{"compound": "CCHCC(a) → CHC(a) + C2(a) on the ruthenium (10-15) surface", "method": "harmonic transition-state theory on r²SCAN+rVV10//rev-vdW-DF2", "remark": "the same calculation in rev-vdW-DF2 missed its lab check on barriers", "log10 of the forward rate constant in s⁻¹ (200 °C)": 6.9, "log10 of the forward rate constant in s⁻¹ (300 °C)": 7.9, "log10 of the forward rate constant in s⁻¹ (400 °C)": 8.7, "log10 of the backward rate constant in s⁻¹ (300 °C, per site at unit coverages)": -2.6}